{"compound": "3C-SiC", "space_group": "F-43m", "system": "+1% biaxial strain in the (001) plane", "method": "Tersoff (force field)", "energy relative to the unstrained cell [meV/atom]": 2.671, "mean in-plane stress, positive in tension [GPa]": 4.090}